Simulation summary

cleavage of the IrF5–F bond in gas-phase IrF6 / B2GP-PLYP-D3(BJ)//ωB97X-D3(BJ) (remark: not checked against measurements; includes a large, rough spin-orbit shift) / ΔE_diss(0 K): 3.07 eV
gas-phase dissociation Ru(allyl)(CO) → Ru(CO) + allyl / PBE0-D3(BJ)//ωB97X-D3(BJ) (remark: not checked against measurements) / ΔE_diss(0 K): 2.81 eV